Computed values

Formula	System	Functional	Remark	log10(equilibrium coverage) of the molecularly adsorbed species at 250 °C, as a fraction of sites and with reactions neglected
bare tungsten(110)	(tert-butylimido)tris(dimethylamido)tantalum adsorbed on a full inhibitor layer of (dimethylamino)trimethylsilane (bound by SiMe3(NMe2) → SiC5H14N* + ½ H2; 2.0 per nm²), 1.48 nm² cell, gas at 10 Pa	transition-state theory on r²SCAN+rVV10	not checked against measurements; with estimated vibrations	-9.7
SiOCH, modeled as methylated amorphous SiO₂ with 2.8 Si-CH₃ and 1.4 OH per nm²	tetrakis(dimethylamido)zirconium adsorbed, 1.45 nm² cell, gas at 10 Pa	transition-state theory on optB88-vdW//r²SCAN+rVV10	not checked against measurements; one patch of a glass that a learned potential made; the slab may have a lower form	-6.0
bare copper(111)	benzaldehyde adsorbed, 0.88 nm² cell, gas at 10 Pa	transition-state theory on optB88-vdW//r²SCAN+rVV10	not checked against measurements	-10.0
bare ruthenium(0001)	pentakis(dimethylamido)tantalum adsorbed on a full inhibitor layer of butanethiol (bound by BuSH → C4H9S* + ½ H2; 5.7 per nm²), 1.57 nm² cell, gas at 10 Pa	transition-state theory on r²SCAN+rVV10	not checked against measurements; with estimated vibrations	-10.0